First-principles data

## 4H-SiC (P6$_3$mc), P63mc symmetry prior to optimization
DFT-PBEsol results
remark: doubtful: it includes the strain energy of another functional's geometry
energy relative to the P3m1 structure: -0.34 meV/atom